Computed values

At the r²SCAN+rVV10//rev-vdW-DF2 level, the reaction MoCl5* + B* → MoCl4* + BCl* on Mo(321) precovered with 16.2 B per nm² (simulation cell of 1.11 nm² in the surface plane) (remark: the same calculation in rev-vdW-DF2 missed its lab check on clean surfaces' barriers; it may split as it lands; the search may have missed a lower arrangement of the layer) shows an E_act vs. separately adsorbed reactants of 0.70 eV.
At the optB88-vdW//rev-vdW-DF2 level, the reaction HCOOH* + F* → HCOO* + HF* on Ir(211) precovered with 12.8 F per nm² (1.09 nm² cell) (remark: the same calculation in rev-vdW-DF2 missed its lab check on clean surfaces' barriers; the layer rearranges into a higher form than its reference, and a lower one may exist) shows an E_act vs. separately adsorbed reactants of 1.04 eV.
At the optB88-vdW//rev-vdW-DF2 level, the surface reaction Rh(CH2CHCH2)(ads) + O(ads) → Rh(CH2CHCH)(ads) + OH(ads) on Rh(100) (remark: the same calculation in rev-vdW-DF2 missed its lab check) shows an E_act vs. separately adsorbed reactants of 1.01 eV.
At the RPBE//rev-vdW-DF2 level, the reaction Ru(PhEt)(chd)* + O* → Ru(chd)* + cyclo[C(CH2CH3)CH(O)CHCHCHCH]* on Ru(10-11) (PhEt: ethylbenzene, chd: 1,3-cyclohexadiene) (remark: an adsorbed state has a lower form, perhaps behind a barrier; a lower path, on which other bonds change too, may exist; only an estimate, as no saddle converged) shows an E_act vs. separately adsorbed reactants of 1.49 eV.
At the RPBE//rev-vdW-DF2 level, the reaction HCl* + O* → OH* + Cl* on Al/Cu-terminated θ-CuAl2(101) shows an E_act vs. separately adsorbed reactants of 0.16 eV.